Calculated properties

Formula & Space group & Method & Remark & Energy of formation [eV per atom] \\
\hline
ordered IrGe$_{0.5}$Si$_{0.5}$ & No. 129 & PET-OMat-S (machine-learned potential) & - & -0.3 \\
orthorhombic TaMoRuIr$_5$ & Pmm2, orthorhombic & hybrid DFT (HSE06) & doubtful: it includes the strain energy of another functional's geometry & -0.6 \\